φ-AgIn₂ (No. 140), -3% equibiaxial strain in (001) by PET-MAD-S 1.6 (machine-learned potential) -> E(ε) − E(0) 9.466 meV atom⁻¹, average in-plane stress (σxx + σyy)/2 (tensile > 0) -2.216 GPa
Sc2InAlN4 (Cmmm), -3% biaxial strain in the (100) plane, other dimensions held by LDA -> E(ε) − E(0) 34.96 meV atom⁻¹, average in-plane stress (σxx + σyy)/2 (tensile > 0) -18.80 GPa